First-principles data

Crystal & System & Method & Remark & Result \\
\hline
H-terminated Si(111) (one H per surface Si atom) & band of the Si-H stretch of SiH bonded to three Si (9 modes per cell), cell area 1.2 nm² & rev-vdW-DF2 & - & intensity-weighted ⟨ν̃_harm⟩ 2079 cm⁻¹ \\
α-cristobalite SiO2(101) with 4.9 NH2 per nm² & band of the symmetric N-H stretch of hydrogen-bonded NH2 bonded to Si (one mode per cell) at the reacting site after the step N-H* + Hf(NEtMe)4 → N-Hf(NEtMe)3* + HNEtMe, 1.6 nm² cell & r²SCAN+rVV10 & such values missed their lab check in r2SCAN+rVV10; one of several forms of this termination; the product may have lower forms & harmonic frequency 3412 cm⁻¹; ω$_{harm}$ (D in place of H) 2470 cm⁻¹ \\